Simulation summary

When a free-standing (100) film of 8 cation layers cut from body-centred tetragonal (P42/mnm) GaN (hkl relative to a 5.5 Å × 5.5 Å × 3.2 Å cell, unpassivated) is calculated with r2SCAN+rVV10 (remark: not checked against measurements), the surface stress along the cell's 3.19 Å edge (positive if tensile) is -1.37 N/m, the surface stress perpendicular to the cell's 3.19 Å edge (positive if tensile) is -1.42 N/m and the magnitude of the shear surface stress along the cell's 3.19 Å edge is 0.00 N/m.